First-principles data

Crystal, Space group, Case, Theory, Remark, Result
amorphous SiO2 with 4.1 OH per nm², -, "surface O atom (bonded to Si, and to Al of the adsorbate; 0.3 Å below the adsorbate-free surface's top heavy atom) beside the adsorbed product of the step O-H* + AlCl3 → O-AlCl2* + HCl, coverage 0.69 per nm²", PBEsol ΔSCF on r2SCAN+rVV10 geometries, "its lab check passed, but had no case like this; one small patch, and a learned potential made the glass; the surface is metastable, as it has a lower form; the product may have lower forms", oxygen 1s ionisation energy referred to the adsorbate-free surface's vacuum level after calibration against a single measured line 537.14 eV; O 1s binding energy shift relative to the substrate peak -1.02 eV
amorphous InGaZnO₄ cooled from the melt at 3 K/ps, -, "O atom (bonded to 1 In and 2 Ga at 1.82 to 2.23 Å), non-defective cell, melt-quench realization 4", r2SCAN with semicore states, such values missed their lab check; a learned potential made the glass, C_Q (e²qQ/h) of ¹⁷O 5.40 MHz
"C at the asymmetric grain boundary (Σ75, 52.2°, (3 4̄ 0)/(2 1̄1 10)) in face-centered cubic Cu", -, "lowest-energy configuration found, 2.09 solute atoms/nm²", RPBE, not checked against measurements; may depend on the cell's size, "segregation energy from its most stable site in bulk Cu, mean per solute atom (negative if bound) -1.16 eV"
interstitial C at the coincidence interface of Si-terminated CoSi2(111) with β-Si3N4(0001), -, "one solute atom per 0.49 nm², matched at 4:1 surface cells, rotated by 0°, Si3N4 strained by -1.2% and -1.2%", r2SCAN, "this method missed its lab check; an idealized interface, with no sites tried inside the Si3N4; the fracture surfaces are metastable", "Δ(2γ_int) per solute atom in the Rice-Wang model, solute on the CoSi₂ fracture surface (negative = embrittling) 0.30 eV; change in ideal work of separation per unit area on solute segregation, solute remaining on the CoSi₂ surface 0.10 J/m^2"
ordered Sc₀.₁₂₅Al₀.₈₇₅N, Cm, "nickel at the aluminum position, ordered compound, not a random alloy, Wyckoff site 2a, 4 × N at d_avg = 1.91 Å", HSE06, -, "d_min(Ni–N), q = +3 1.73 Å; Ni dopant offset from the lattice site at q = +3 0.73 Å; d_min(Ni–N), q = +1 1.87 Å; Ni dopant offset from the lattice site at q = +1 0.10 Å; d_min(Ni–N), q = 0 1.90 Å; Ni dopant offset from the lattice site at q = 0 0.01 Å"
wurtzite GaN containing 41.7 at.% lutetium relative to total cations, -, "no applied stress, one SQS realization with cell contents Ga₂₈Lu₂₀N₄₈", HSE06, not checked against measurements, "clamped static relative permittivity perpendicular to the c axis 10.37; c-axis static dielectric constant, strain-clamped 12.87"
the reaction CH2CH* → CH2* + CH* on Al/Ir-terminated IrAl(110), -, -, optB88-vdW//rev-vdW-DF2, the same calculation in rev-vdW-DF2 missed its lab check, activation barrier relative to the adsorbed reactant 1.39 eV
amorphous Al₂O₃ surface bearing 7.2 OH groups per nm², -, "reaction O-H* + SiCl4 → O-SiCl3* + HCl, 1.11 nm² surface unit cell, gas-phase pressure of 10 Pa", transition-state theory on optB88-vdW//r2SCAN+rVV10, r2SCAN+rVV10 missed its lab check on sticking probabilities; a higher saddle may lie on the way; one patch of a glass that a learned potential made; other bonds change too; the slab has a lower form, "log10 k_r (reverse reaction, k_r in s⁻¹) at 250 °C 2.6; decadic logarithm of the reaction probability per incident molecule at 250 °C 0.0"
amorphous In₂O₃ (a-In₂O₃), -, "12 O atoms (those within 4 Å of the defect) at an O vacancy (charge +2; the missing O was bonded to 3 In; nearest metals In at 2.1 Å, In at 2.1 Å, In at 2.3 Å, In at 3.5 Å and In at 3.6 Å)", r2SCAN, "not checked against measurements; a learned potential made the glass; includes a lasting rearrangement of the glass; without the cell's charged background, about 0.2 eV higher per unit of positive charge", "mean O 1s binding energy shift in the initial-state approximation, relative to the same atoms without the defect 0.01 eV"
monoclinic Ga₂O₃, -, "nitrogen in an interstitial position, charge +2, spin 1/2, about C1 symmetry, nucleus: O with 1 N at 1.30 Å and 2 Ga at 1.99 to 2.17 Å, 1.3 Å from the atom with the most spin", HSE06, -, "a_iso(¹⁷O) -13.9 MHz; oxygen-17 anisotropic hyperfine constant b, defined by A∥ = a + 2b -27.8 MHz; ¹⁷O quadrupolar coupling constant C_Q -12.0 MHz; η_Q 0.73; atomic spin population (Voronoi partitioning) 0.144 electrons; s contribution to the site's PAW-sphere spin magnetisation 0.002 electrons"
uncharged aqueous species [Fe(C₂H₆O₇P₂)(OH)(H₂O)₃], -, "octahedral, sextet, ligand bound by 2 phosphoryl O, protonated at alcohol O and phosphoryl O ×2; ligand, in any protonation state: 1-hydroxyethane-1,1-diphosphonate", ωB97M-V/SMD//B3LYP-D4 with 12 explicit outer waters, -, net intrinsic atomic orbital charge of the outer-sphere water molecules 0.14 e
complexation equilibrium [SbCl₂(OH)(H₂O)] + H⁺ + Cl⁻ ⇌ [SbCl₃(H₂O)] + H₂O in aqueous medium, -, -, ωB97M-V/C-PCM//B3LYP-D4 with no outer waters and a literature proton hydration energy, "not checked against measurements, and ωB97M-V/SMD's mean absolute error on binding constants is 8.1 log units", decimal logarithm of the equilibrium constant K at 25 °C -0.2
CuAl2, I4/mcm, "I trapped at a vacancy of Cu, I next to 3 Cu and 10 Al, one Al atom moved from its own site to a site of Cu, including the vacancy's formation, I taken from HI with release of H2, removed Cu referred to the pure element", r2SCAN, not checked against measurements, solution energy E_sol excluding zero-point energy 3.68 eV; solution energy E_sol including zero-point energy 3.69 eV
AlMe3 adsorbed on bare GaAs(110), -, "coverage 0.74 per nm², intact", HSE06-D3//r2SCAN+rVV10, the same calculation in r2SCAN+rVV10 missed its lab check, binding energy relative to ½ Al2Me6(g) (negative = more stable than the free dimer) -0.90 eV
"layered hexagonal Al₀.₈₃Sc₀.₁₇N doped with 8.33 cat% In, held flat", -, "no applied stress, one SQS realization with cell contents Al₃₆Sc₈In₄N₄₈", HSE06 on r2SCAN+rVV10 geometries, not checked against measurements, energy relative to the wurtzite phase 183.0 meV per formula unit
polar Pca2₁ phase of ZrO₂ with 6.25 cat.% Ce, -, "(001)-oriented film at 0% epitaxial strain, biaxial, one Zr₃₀Ce₂O₆₄ special quasirandom structure, uniform switching through the Pbcm phase, oxygen ions passing through the cation planes", LDA, the same calculation in r2SCAN+rVV10 missed its lab check; real films switch at far lower fields, "intrinsic coercive field for forward switching, from the steepest slope of the energy path 14.2 MV/cm; theoretical intrinsic coercivity from the steepest slope of the polarization-reversal path, backward 14.2 MV/cm"
aqueous equilibrium [Zn(C4H5O6)(H2O)4]⁺ + H2O ⇌ [Zn(C4H4O6)(H2O)5] + H⁺, -, "ligand, in any protonation state: L-tartrate", r2SCAN-D4/SMD//B3LYP-D4 with no outer waters and a literature proton hydration energy, the same calculation in ωB97M-V/SMD missed its lab check; the method's mean absolute error on like measurements is 4.0 log units, acid dissociation exponent at 25 °C 0.5
amorphous Ga-Zn mixed oxide with a molar Ga-to-Zn ratio of 1:2, -, "Zn atom (bonded to 4 O; 3.98 Å from the defect) at interstitial H (charge -1; as a hydroxyl; nearest metals Ga at 2.3 Å, Zn at 2.4 Å, Ga at 2.7 Å, Ga at 2.8 Å and Zn at 2.9 Å)", LAK on r2SCAN geometries, "such values missed their lab check; a learned potential made the glass; metals trap two of the electrons, and in HSE06 such forms are almost never as stable as charge +1", ⁶⁷Zn C_Q 16.2 MHz
reaction Ru(CH3NC(CH3)NCH2)* → Ru* + CH3NC(CH3)NCH2* on Ru/Si-terminated CsCl-type RuSi(110), -, -, harmonic transition-state theory on rev-vdW-DF2, this method missed its lab check on barriers; the saddle is mainly another motion than the bond's breaking, "log10(k_1/s⁻¹), forward step, T = 200 °C -1.0; log10(k_1/s⁻¹), forward step, T = 300 °C 1.7; log10(k_1/s⁻¹), forward step, T = 400 °C 3.5; log10 of the backward rate constant in site⁻¹ s⁻¹ at 300 °C and unit coverages 6.7"
monoclinic (P21/c) ZrO2 with Gd on 12.5% of the cation sites and F on 6.25% of the anion sites, -, "stress-free, one quasi-random Zr28Gd4O60F4 cell", r2SCAN, not checked against measurements, mean high-frequency relative permittivity 4.62
amorphous HfO₂ surface bearing 6.7 OH groups per nm², -, "reaction C6H15OSi* + H* → C6H16OSi at a full inhibitor layer of butyl(dimethylamino)dimethylsilane (bound by SiMe2(nBu)(NMe2) + H* → SiC6H15* + C2H7N; 2.5 per nm²), lateral cell area: 1.19 nm²", transition-state theory on rev-vdW-DF2//r2SCAN+rVV10, r2SCAN+rVV10 missed its lab check on layers' densities and losses; crowded by its periodic images; one patch of a glass that a learned potential made, "Arrhenius E_a of the forward reaction at 250 °C 0.31 eV; base-10 logarithm of the forward rate constant in s⁻¹ at 250 °C 10.3; log10 k_r (reverse reaction, k_r in s⁻¹) at 250 °C 11.9"
"ZrO₂:Y (Pca2₁, 6.25% cation-site substitution, 1.56% of O sites vacant for charge balance)", -, "(111)-oriented film at 0% epitaxial strain, biaxial, one Zr₃₀Y₂O₆₃ special quasirandom structure, uniform switching through the Pbcm phase, oxygen ions passing through the cation planes", r2SCAN+rVV10, -, volume per cation site at the transition state 33.69 Å^3; calculated bandgap energy (at the transition state) 3.69 eV
"atomic O adsorbed on Ru(0001), with a quarter layer of O in hcp hollows (2×2)", -, coverage 0.99 per nm², r2SCAN+rVV10, not checked against measurements; a bond of the surface opens, "E_ads (negative for stable adsorption) -5.40 eV; adsorption energy E_ads, with ½ E(O₂) as the adsorbate reference -2.57 eV"
H-covered Si(111), -, "reaction SnCl4(g) + H* → SnCl3* + HCl(g) (exchange with a surface group; the two bonds swap partners) at a surface Si atom, 1.15 nm² cell", RPBE//r2SCAN+rVV10, not checked against measurements; other bonds change too, "net energy change from isolated reactants to isolated products 0.26 eV; energy of reaction with all products still adsorbed, relative to the isolated reactants 0.29 eV; E_des of the gas-phase product -0.04 eV"